Simulation summary

At the rev-vdW-DF2 level, the band of the O-H stretch of OH bonded to Si (one mode per cell) at the reacting site after the step In-O-H* + HfCl4 → In-O-HfCl3* + HCl (earlier: InMe3 binds at O-H and loses Me as CH4, then H2O replaces the grafted group's Me with OH, releasing CH4 (twice)) on α-cristobalite SiO$_{2}$(101) surface with 4.9 single silanol groups per nm² (cell covering 1.6 square nanometres) (remark: the product may have lower forms) shows a d$_{avg}$ of the bonds involved in the stretching mode of 0.972 Å.